Within PBEsol, Na2PO8Cl [P3] is found to have a theoretical band-gap energy of 0.0 eV.
the zinc nickel oxide ZnNiO2 [No. 166] was studied in PBE, where its ΔHf equals -0.9 eV atom⁻¹.
ordered Al0.5In0.5P0.5As0.5 [No. 160] ((11-20) plane strained biaxially by -0.8%) was studied in r2SCAN, where its electron effective mass m* equals 0.11 m₀.
Within PBE, rock-salt NbC [Fm-3m] (+1.6% biaxial strain in the (001) plane, other dimensions held) is found to have a mean density of states in a window of roughly ±0.2 eV centred on EF of 0.388 states/eV per atom, a ⟨vF⟩ of 7.773 10⁵ m/s, a strain energy per atom of 12.96 meV/atom and an avg. in-plane stress (+ = tension) of 11.34 GPa.
the cesium strontium bromide CsSrBr3 [No. 62] was studied in PBE, where its volume per atom equals 42 Å3/atom.
Within r2SCAN, the chromium tin oxide CrSnO3 [No. 146] (remark: not the ground state) is found to have a theoretical band-gap energy of 0.0 eV.
the titanium niobium aluminum carbide Ti3Nb3Al2C4 [No. 164] was studied in PBEsol, where its volume per atom equals 13 Å3/atom.
Within PBEsol, FeCoNi2 [Pmmm] is found to have a magnetic moment per atom of 1.4 μ_B/atom.
Within r2SCAN, the strontium lead titanium oxide SrPbTi2O6 [No. 123] ((001) plane strained biaxially by +2%) (remark: doubtful) is found to have a mh* (harmonic average over directions) of 1.694 m₀.
Within PET-MAD-S 1.6 (machine-learned potential), Ti2NbCo9 [Cmmm] (+1.2% uniaxial strain along [100]) is found to have a strain energy per atom of 1.568 meV/atom and a σ_uniaxial (tensile > 0) of 3.646 GPa.
Within PBEsol, the iron antimonide FeSb [No. 194] is found to have a minimum optical phonon frequency ω_min at the Γ point (imaginary modes negative) of 145.9 cm^-1.
Within r2SCAN, ordered Sc0.25In0.25Al0.5N [No. 156] is found to have a bulk modulus K of 170 GPa.
Within TPSS, HgSnSeTe [No. 46] is found to have a theoretical band-gap energy of 0.0 eV.
Within PBEsol, the zirconium titanium palladium silicide ZrTi2PdSi4 [No. 6] is found to have a mean density of states in a window of roughly ±0.2 eV centred on EF of 0.616 states/eV per atom.
Li2PbNAs [No. 123] (under biaxial strain of +1% in the (001) plane, other dimensions fixed) was studied in optB88-vdW, where its minimum optical phonon frequency ω_min at the Γ point (imaginary modes negative) equals -45.62 cm^-1.
Within PBE, K2AuF4 [C2/m] is found to have a ρ_calc of 4.504 g/cm^3, a unit-cell edge length a of 12.47 Å, a unit cell dimension b of 3.641 Å and a conventional unit cell angle β of 120.4 degrees.